La3AgSnS7 (P63): calculated and measured properties

Density
- calculated, r²SCAN: 5 g/cm³
- calculated, r²SCANh: 5.02 g/cm³
- calculated, r²SCAN+rVV10: 5.09 g/cm³
- calculated, HSE06+D3: 5.33 g/cm³
- calculated, HSE06: 5.04 g/cm³
- lab: 5.158 g/cm³ (hexagonal, X-ray density)

Lattice constant c
- calculated, HSE06: 6.036 Å
- calculated, r²SCAN: 6.046 Å
- lab: 5.99 Å (hexagonal)

Lattice constant a
- calculated, HSE06: 10.46 Å
- calculated, r²SCAN: 10.48 Å
- lab: 10.378 Å (hexagonal)